Relaxed structures from a DFT study of interstitial Na at the Te core of the 30° Shockley partial in CdTe (F-43m)

They can include metastable forms and reference structures, such as a clean host or a free molecule. Learned potentials proposed many of the starting structures, and made any amorphous part.

The defect in the dipole's cell (Cd288NaTe288, charge +3), relaxed in r2SCAN:
577
Lattice="24.8616 -22.7179 1.0841 23.4425 22.7179 -1.3517 0 0 18.5481" pbc="T T T"
Te 14.407 10.858 -0.657
Cd 33.176 11.848 -0.67
Te 30.517 10.878 -0.553
Te 19.832 7.09 -0.479
Te 27.887 7.083 -0.453
Cd 30.544 8.049 -0.529
Te 22.484 10.861 -0.483
Cd 17.096 11.79 -0.543
Cd 25.162 11.803 -0.486
Te 17.125 14.644 -0.544
Te 25.17 14.643 -0.46
Cd 19.819 15.571 -0.466
Cd 27.843 15.598 -0.505
Cd 27.963 4.253 -0.357
Cd 22.516 8.022 -0.442
Te 19.887 18.42 -0.382
Te 27.889 18.439 -0.416
Cd 22.579 19.382 -0.36
Cd 25.519 0.467 -0.154
Te 30.854 -0.511 -0.14
Cd 33.468 0.511 -0.14
Cd 31.09 -3.349 0.102
Te 36.617 -4.197 0.202
Cd 36.595 -7.076 0.325
Cd 15.015 -3.388 0.274
Cd 12.406 -7.112 0.581
Te 12.366 -4.291 0.627
Cd 39.328 -3.374 0.61
Te 9.732 -8.046 0.725
Cd 7.12 -3.327 0.852
Te 39.593 -0.499 0.916
Te 47.623 -0.493 0.879
Cd 44.965 0.472 0.928
Te 7.229 -0.48 1.058
Cd 4.582 0.512 1.105
Te 4.886 3.335 1.335
Cd 39.956 4.37 1.323
Cd 7.581 4.288 1.371
Te 39.933 7.173 1.397
Te 7.658 7.123 1.461
Cd 37.225 0.755 1.566
Te 37.254 3.51 1.639
Cd 10.358 8.031 1.59
Cd 34.536 8.113 1.626
Te 34.531 10.928 1.637
Te 13.145 3.248 1.663
Te 15.777 7.078 1.748
Cd 13.068 11.823 1.651
Cd 15.819 4.234 1.812
Te 31.897 7.107 1.787
Cd 18.465 8.015 1.83
Te 18.45 10.861 1.78
Te 26.505 10.865 1.831
Cd 21.136 11.794 1.833
Cd 29.174 11.819 1.771
Te 29.178 14.654 1.804
Te 21.284 3.309 1.946
Cd 31.932 4.286 1.871
Te 23.867 7.085 1.883
Cd 26.539 8.03 1.865
Te 21.159 14.639 1.852
Cd 23.841 15.587 1.863
Cd 26.586 19.401 1.917
Te 29.304 3.287 1.97
Cd 23.956 4.252 1.975
Te 23.908 18.431 1.951
Cd 13.563 0.437 2.068
Te 18.907 -0.481 2.207
Te 26.851 -0.494 2.184
Te 34.856 -0.501 2.19
Cd 21.555 0.486 2.164
Cd 29.507 0.461 2.169
Te 24.367 -4.256 2.366
Te 32.485 -4.263 2.437
Cd 19.02 -3.315 2.414
Cd 27.044 -3.328 2.365
Te 21.729 -19.417 2.519
Cd 24.41 -18.443 2.452
Te 24.478 -15.608 2.534
Cd 27.16 -14.657 2.517
Te 27.179 -11.817 2.527
Te 21.777 -8.027 2.528
Te 29.848 -8.039 2.494
Cd 24.454 -7.093 2.476
Cd 35.176 -3.366 2.484
Cd 19.176 -14.618 2.622
Te 35.245 -11.836 2.635
Cd 21.824 -10.86 2.563
Cd 29.864 -10.885 2.552
Cd 32.533 -7.121 2.554
Te 16.375 -4.294 2.584
Te 19.145 -11.796 2.66
Te 37.944 -8.03 2.659
Cd 16.428 -7.119 2.658
Cd 13.771 -10.882 2.826
Te 13.761 -8.06 2.869
Cd 40.643 -7.138 2.856
Te 40.698 -4.275 2.928
Cd 43.411 -3.358 3.019
Cd 11.11 -3.306 2.992
Cd 8.404 -7.11 3.055
Te 8.443 -4.276 3.149
Te 43.601 -0.51 3.228
Cd 40.985 0.517 3.239
Te 11.171 -0.488 3.279
Cd 8.567 0.574 3.334
Te 3.323 -0.475 3.445
Cd 0.654 0.482 3.478
Te 41.192 3.32 3.627
Te 8.96 3.363 3.687
Cd 38.591 8.094 3.729
Cd 11.705 4.248 3.898
Te 11.706 7.088 3.92
Te 35.903 7.202 3.933
Cd 35.855 4.406 3.971
Te 14.409 10.862 3.981
Cd 33.175 11.838 3.967
Cd 14.405 8.005 4.055
Cd 30.54 8.044 4.109
Te 30.515 10.873 4.085
Cd 17.097 11.789 4.095
Te 17.123 14.642 4.093
Cd 27.851 15.602 4.13
Te 17.23 3.313 4.151
Te 33.282 3.314 4.196
Cd 19.912 4.256 4.244
Te 19.825 7.09 4.16
Te 27.882 7.079 4.185
Cd 22.509 8.021 4.195
Te 22.482 10.86 4.155
Cd 25.161 11.805 4.151
Te 25.176 14.646 4.177
Cd 19.816 15.567 4.17
Te 27.916 18.445 4.223
Te 25.298 3.291 4.307
Cd 27.956 4.248 4.282
Te 19.879 18.416 4.253
Cd 22.569 19.374 4.271
Te 14.953 -0.516 4.478
Te 22.847 -0.483 4.511
Te 30.859 -0.512 4.503
Cd 17.566 0.516 4.496
Cd 25.511 0.464 4.498
Cd 33.473 0.509 4.501
Te 20.351 -4.258 4.744
Te 28.411 -4.269 4.694
Cd 23.02 -3.316 4.683
Cd 31.092 -3.35 4.741
Te 25.733 -19.404 4.765
Cd 20.434 -18.433 4.844
Cd 28.421 -18.443 4.752
Te 28.5 -15.605 4.832
Cd 25.834 -10.876 4.844
Te 25.803 -8.037 4.798
Cd 20.433 -7.092 4.85
Cd 28.484 -7.113 4.807
Te 36.616 -4.2 4.839
Te 20.473 -15.604 4.932
Cd 31.191 -14.669 4.88
Cd 23.153 -14.65 4.856
Te 23.154 -11.815 4.88
Te 31.217 -11.823 4.875
Te 33.912 -8.038 4.882
Cd 15.033 -3.312 4.895
Cd 17.802 -10.864 4.988
Cd 33.909 -10.9 4.958
Te 17.764 -8.037 4.98
Cd 36.593 -7.08 4.962
Te 15.128 -11.808 5.128
Cd 12.417 -7.157 5.204
Cd 39.326 -3.375 5.247
Te 12.414 -4.334 5.269
Te 9.734 -8.055 5.362
Cd 7.146 -3.304 5.477
Te 47.589 -0.499 5.499
Te 39.597 -0.501 5.553
Cd 44.938 0.477 5.557
Te 7.365 -0.466 5.693
Cd 12.565 0.412 5.666
Cd 4.682 0.493 5.769
Te 4.911 3.322 5.983
Cd 7.616 4.254 6.027
Cd 39.955 4.369 5.962
Te 39.93 7.173 6.039
Te 7.675 7.094 6.119
Cd 37.23 0.753 6.206
Te 13.038 3.208 6.199
Te 37.253 3.508 6.276
Cd 10.381 7.99 6.265
Cd 34.533 8.103 6.262
Te 34.529 10.917 6.274
Cd 13.063 11.818 6.288
Cd 15.752 4.142 6.418
Te 15.74 7.01 6.378
Te 31.893 7.1 6.423
Te 18.434 10.828 6.417
Cd 29.167 11.81 6.407
Te 29.174 14.646 6.441
Cd 31.93 4.279 6.508
Te 23.854 7.071 6.518
Cd 18.423 7.975 6.466
Cd 26.527 8.019 6.501
Te 26.497 10.855 6.467
Cd 21.118 11.772 6.471
Te 21.146 14.62 6.488
Cd 23.827 15.572 6.497
Cd 26.565 19.382 6.54
Te 21.256 3.296 6.584
Te 29.3 3.282 6.607
Cd 23.934 4.236 6.613
Te 23.889 18.417 6.582
Te 18.814 -0.493 6.842
Te 26.851 -0.5 6.827
Te 34.86 -0.503 6.83
Cd 21.483 0.473 6.809
Cd 29.506 0.457 6.81
Te 24.371 -4.263 7.006
Cd 27.047 -3.334 7.004
Cd 24.409 -18.442 7.087
Cd 27.159 -14.658 7.148
Te 29.849 -8.044 7.131
Cd 24.454 -7.1 7.115
Te 32.487 -4.267 7.074
Cd 35.178 -3.369 7.122
Cd 18.99 -3.33 7.054
Te 21.726 -19.416 7.155
Te 24.476 -15.608 7.169
Te 27.178 -11.819 7.163
Cd 21.822 -10.862 7.201
Cd 29.864 -10.891 7.189
Te 21.777 -8.03 7.169
Cd 32.533 -7.125 7.188
Te 16.332 -4.263 7.239
Cd 19.174 -14.621 7.259
Te 35.249 -11.868 7.286
Te 19.144 -11.799 7.299
Te 37.941 -8.036 7.296
Cd 16.412 -7.09 7.296
Cd 13.776 -10.91 7.459
Te 13.764 -8.091 7.5
Cd 40.64 -7.141 7.492
Te 40.696 -4.278 7.565
Cd 11.128 -3.388 7.614
Cd 8.404 -7.122 7.692
Cd 43.409 -3.359 7.657
Te 8.441 -4.286 7.786
Te 43.602 -0.512 7.87
Cd 40.986 0.515 7.88
Te 11.397 -0.599 7.969
Te 3.264 -0.489 8.019
Cd 8.725 0.455 8.042
Cd 0.605 0.49 8.087
Te 8.986 3.271 8.348
Te 41.191 3.318 8.265
Cd 38.589 8.097 8.372
Cd 11.733 4.091 8.554
Cd 35.854 4.404 8.608
Te 11.726 6.971 8.578
Te 35.901 7.201 8.572
Te 14.402 10.841 8.614
Cd 33.16 11.808 8.602
Cd 14.395 7.983 8.681
Cd 30.531 8.028 8.745
Te 30.498 10.855 8.722
Cd 17.09 11.778 8.727
Te 17.119 14.634 8.728
Te 17.15 3.264 8.785
Te 33.281 3.312 8.833
Te 19.797 7.047 8.791
Te 27.871 7.067 8.821
Cd 22.482 7.99 8.829
Te 22.465 10.833 8.79
Cd 25.143 11.781 8.787
Te 25.154 14.623 8.812
Cd 19.812 15.563 8.806
Cd 27.826 15.573 8.764
Te 25.286 3.283 8.941
Cd 19.849 4.203 8.876
Cd 27.947 4.237 8.917
Te 19.878 18.414 8.888
Te 27.867 18.414 8.852
Cd 22.568 19.376 8.907
Te 22.822 -0.493 9.13
Te 30.862 -0.516 9.14
Cd 17.32 0.439 9.057
Cd 25.491 0.457 9.128
Cd 33.476 0.508 9.138
Te 14.616 -0.574 9.175
Te 28.414 -4.272 9.332
Cd 23.014 -3.326 9.315
Te 25.732 -19.403 9.401
Cd 28.422 -18.442 9.381
Te 25.805 -8.04 9.435
Cd 28.485 -7.115 9.441
Te 20.343 -4.261 9.377
Cd 31.095 -3.354 9.379
Cd 20.432 -18.435 9.481
Te 28.496 -15.606 9.466
Cd 23.151 -14.652 9.492
Cd 31.189 -14.678 9.516
Te 23.153 -11.818 9.516
Te 31.217 -11.832 9.512
Cd 25.833 -10.878 9.48
Te 33.911 -8.04 9.518
Cd 20.427 -7.095 9.488
Te 36.615 -4.203 9.477
Te 20.472 -15.606 9.569
Cd 17.796 -10.864 9.621
Cd 33.906 -10.899 9.59
Te 17.756 -8.036 9.608
Cd 36.592 -7.084 9.599
Cd 14.969 -3.339 9.58
Te 15.122 -11.805 9.779
Cd 12.403 -7.246 9.837
Te 12.379 -4.434 9.913
Cd 39.325 -3.378 9.885
Te 9.708 -8.088 10.003
Cd 7.098 -3.37 10.118
Te 47.604 -0.497 10.142
Te 7.161 -0.514 10.188
Te 39.596 -0.503 10.192
Cd 44.95 0.471 10.199
Cd 4.519 0.52 10.349
Te 4.897 3.325 10.624
Cd 7.612 4.232 10.644
Cd 39.954 4.369 10.6
Te 39.93 7.173 10.679
Cd 37.229 0.753 10.844
Te 7.674 7.071 10.751
Te 37.253 3.508 10.914
Cd 10.378 7.982 10.863
Cd 34.532 8.101 10.901
Te 34.525 10.915 10.914
Cd 13.064 11.809 10.92
Te 13.149 3.238 10.95
Te 15.772 7.073 11.021
Cd 29.153 11.789 11.047
Cd 15.821 4.235 11.101
Cd 31.929 4.277 11.144
Te 31.892 7.099 11.06
Cd 18.463 8.005 11.105
Cd 26.515 8.005 11.138
Te 18.444 10.85 11.053
Te 26.484 10.841 11.105
Cd 21.13 11.783 11.107
Te 21.15 14.629 11.124
Te 29.144 14.623 11.08
Cd 23.831 15.577 11.136
Te 21.236 3.288 11.211
Te 29.299 3.28 11.241
Cd 23.92 4.223 11.245
Te 23.842 7.059 11.153
Te 23.889 18.422 11.22
Cd 26.565 19.388 11.184
Te 18.728 -0.488 11.396
Te 26.849 -0.503 11.45
Cd 21.421 0.461 11.4
Cd 29.505 0.456 11.441
Te 34.861 -0.504 11.468
Cd 13.544 0.459 11.537
Te 24.368 -4.263 11.64
Cd 27.044 -3.335 11.638
Cd 24.404 -18.443 11.722
Cd 24.454 -7.099 11.749
Te 32.489 -4.268 11.712
Cd 18.991 -3.31 11.681
Te 21.724 -19.419 11.791
Te 24.474 -15.609 11.805
Cd 27.154 -14.657 11.782
Te 27.177 -11.819 11.799
Cd 21.821 -10.864 11.838
Cd 29.861 -10.887 11.82
Te 21.778 -8.032 11.803
Te 29.849 -8.042 11.767
Cd 32.535 -7.126 11.826
Cd 35.179 -3.369 11.76
Cd 19.173 -14.621 11.895
Te 35.248 -11.877 11.913
Te 19.142 -11.799 11.931
Te 37.94 -8.044 11.932
Cd 16.403 -7.124 11.931
Te 16.34 -4.29 11.864
Te 10.992 -0.617 12.002
Cd 13.769 -10.904 12.114
Cd 40.639 -7.145 12.128
Te 13.747 -8.083 12.169
Te 40.696 -4.281 12.202
Cd 11.042 -3.401 12.203
Cd 8.369 -7.156 12.332
Cd 43.409 -3.361 12.293
Te 8.376 -4.325 12.429
Te 43.603 -0.514 12.507
Cd 8.421 0.479 12.48
Cd 40.987 0.514 12.516
Te 3.291 -0.485 12.691
Cd 0.629 0.481 12.74
Te 41.191 3.317 12.902
Te 8.991 3.281 13.004
Cd 38.589 8.098 13.013
Cd 11.753 4.24 13.179
Cd 35.855 4.405 13.247
Te 11.716 7.065 13.227
Te 35.901 7.202 13.211
Cd 33.171 11.833 13.241
Cd 14.417 8.004 13.332
Te 14.406 10.859 13.256
Te 17.219 3.288 13.436
Te 19.82 7.076 13.435
Cd 30.536 8.038 13.381
Te 22.476 10.851 13.428
Te 30.51 10.866 13.359
Cd 17.097 11.787 13.367
Cd 25.154 11.798 13.426
Te 17.122 14.641 13.366
Cd 19.815 15.567 13.444
Cd 27.837 15.598 13.407
Te 33.281 3.314 13.47
Cd 19.902 4.24 13.53
Te 27.877 7.072 13.456
Cd 22.504 8.011 13.471
Te 25.164 14.639 13.451
Te 19.879 18.416 13.527
Te 27.883 18.44 13.494
Cd 22.57 19.376 13.548
Te 25.288 3.286 13.571
Cd 27.949 4.241 13.551
Te 22.811 -0.485 13.719
Cd 25.483 0.458 13.743
Te 30.86 -0.513 13.774
Cd 17.5 0.47 13.765
Cd 33.474 0.51 13.774
Cd 23.009 -3.315 13.945
Te 14.847 -0.512 13.887
Te 25.724 -19.405 14.035
Cd 28.406 -18.434 14.024
Te 20.337 -4.255 14.001
Te 28.412 -4.269 13.967
Cd 31.093 -3.35 14.013
Cd 20.432 -18.435 14.117
Te 28.493 -15.599 14.1
Cd 23.15 -14.651 14.129
Cd 31.183 -14.668 14.139
Te 31.216 -11.824 14.141
Cd 25.832 -10.876 14.116
Te 25.804 -8.037 14.071
Cd 20.429 -7.091 14.117
Cd 28.484 -7.111 14.077
Te 36.617 -4.203 14.114
Te 20.472 -15.606 14.205
Te 23.153 -11.817 14.153
Cd 33.91 -10.906 14.222
Te 17.761 -8.043 14.242
Te 33.913 -8.044 14.153
Cd 36.594 -7.083 14.234
Cd 14.992 -3.347 14.173
Cd 17.801 -10.871 14.259
Te 15.124 -11.803 14.423
Cd 12.391 -7.127 14.482
Te 12.354 -4.299 14.53
Cd 39.328 -3.377 14.522
Te 9.72 -8.06 14.64
Na 10.752 1.009 14.678
Cd 7.108 -3.306 14.763
Te 39.599 -0.502 14.831
Te 47.601 -0.498 14.782
Cd 44.947 0.473 14.835
Te 7.295 -0.453 14.924
Cd 4.627 0.506 15.009
Cd 39.956 4.368 15.238
Te 4.892 3.333 15.251
Cd 7.588 4.276 15.298
Te 39.934 7.171 15.316
Te 7.664 7.11 15.379
Cd 37.232 0.753 15.483
Cd 10.365 8.008 15.549
Cd 34.535 8.113 15.537
Te 13.126 3.225 15.58
Te 37.254 3.508 15.552
Te 34.53 10.928 15.551
Cd 13.065 11.823 15.564
Cd 15.849 4.212 15.732
Te 15.765 7.056 15.666
Te 31.896 7.106 15.697
Cd 18.455 8.003 15.745
Te 18.443 10.85 15.692
Te 26.501 10.859 15.741
Cd 21.13 11.786 15.745
Cd 29.169 11.813 15.682
Te 29.167 14.647 15.716
Cd 31.93 4.284 15.78
Te 23.865 7.08 15.792
Cd 26.537 8.024 15.775
Te 21.152 14.632 15.762
Cd 23.833 15.582 15.774
Cd 26.569 19.396 15.825
Te 21.279 3.304 15.857
Te 29.3 3.286 15.877
Cd 23.953 4.246 15.887
Te 23.894 18.426 15.86
Te 18.872 -0.482 16.071
Te 26.841 -0.495 16.075
Te 34.86 -0.501 16.104
Cd 21.531 0.479 16.051
Cd 29.499 0.46 16.073
Cd 13.609 0.427 16.239
Te 24.364 -4.256 16.269
Te 32.487 -4.262 16.347
Cd 19.005 -3.314 16.324
Cd 27.042 -3.328 16.272
Te 21.723 -19.417 16.427
Cd 24.402 -18.442 16.359
Te 24.473 -15.608 16.441
Cd 27.152 -14.651 16.42
Te 27.176 -11.813 16.435
Te 21.777 -8.027 16.435
Te 29.848 -8.037 16.402
Cd 24.454 -7.094 16.385
Cd 35.178 -3.367 16.395
Cd 19.177 -14.622 16.534
Cd 21.824 -10.86 16.475
Cd 29.86 -10.882 16.453
Cd 32.533 -7.12 16.456
Te 16.35 -4.284 16.479
Te 35.248 -11.856 16.557
Te 19.147 -11.8 16.57
Te 37.943 -8.032 16.571
Cd 16.412 -7.116 16.561
Cd 13.765 -10.866 16.742
Te 13.742 -8.041 16.789
Cd 40.643 -7.138 16.767
Te 40.7 -4.276 16.84
Cd 43.415 -3.358 16.933
Cd 11.057 -3.28 16.853
Cd 8.39 -7.114 16.968
Te 8.41 -4.282 17.058
Te 43.611 -0.511 17.149
Cd 40.993 0.513 17.155
Te 3.296 -0.477 17.315
Te 11.175 -0.535 17.328
Cd 8.566 0.501 17.339
Cd 0.634 0.483 17.371
Te 41.195 3.317 17.539
Te 8.963 3.322 17.612
Cd 38.588 8.106 17.642
Te 35.902 7.206 17.845
Cd 11.72 4.149 17.873
Cd 35.855 4.409 17.882
Te 11.718 7.016 17.859
Cd 14.396 8.002 17.972
Te 17.238 3.305 18.082
Te 33.281 3.317 18.106
Te 25.306 3.295 18.215
Cd 19.92 4.256 18.161
Te 22.857 -0.479 18.388
Cd 17.642 0.507 18.418
Te 15.036 -0.557 18.472
Te 20.352 -4.256 18.641
Te 28.408 -4.266 18.603
Cd 23.021 -3.312 18.585
Te 25.722 -19.403 18.671
Cd 28.405 -18.432 18.654
Te 28.488 -15.597 18.736
Te 25.803 -8.034 18.708
Cd 28.484 -7.11 18.716
Cd 20.436 -18.434 18.757
Te 20.476 -15.605 18.845
Cd 31.173 -14.652 18.774
Cd 23.156 -14.65 18.768
Te 23.155 -11.814 18.79
Te 31.212 -11.809 18.778
Cd 25.835 -10.874 18.756
Te 33.91 -8.023 18.789
Cd 20.432 -7.091 18.756
Cd 17.802 -10.867 18.893
Cd 33.902 -10.879 18.858
Te 17.764 -8.04 18.875
Te 15.123 -11.795 19.043
